ordered InTe0.5Se0.5, sheet / PBE+D3(BJ) (remark: doubtful) / conduction band minimum below the vacuum level 4.31 eV
AgCuS in Cmcm, (100) surface, 5.9 Å film / PBE / conduction band minimum below the vacuum level 3.71 eV
wurtzite CdS(10-10) in No. 186, film 3.6 angstroms in thickness / PBE / conduction band minimum below the vacuum level 3.85 eV [measured: CdS (P63mc): electron affinity = 4.5 eV (approximate value)]
CuPt-ordered InP0.5As0.5(11-20), film 4.2 angstroms in thickness / PBE+D3(BJ) / conduction band minimum below the vacuum level 3.42 eV